First-principles data

compound  space group  functional  optical birefringence  refractive index  measured
TlI₃  R-3m  r²SCAN, of the electrons alone  1.223  2.680  -
HgCdS₂  C2/c  r²SCAN, of the electrons alone, at long wavelengths  0.260  2.625  -
RbZrCl₅  C2/m  r²SCAN, of the electrons alone, at long wavelengths  0.010  1.796  -
scheelite-type PbWO4  I41/a  HSE06, of the electrons alone, at long wavelengths  0.051  2.060  size of the birefringence 0.08 (stolzite, at 589 nm), refractive index 2.16 (tetragonal)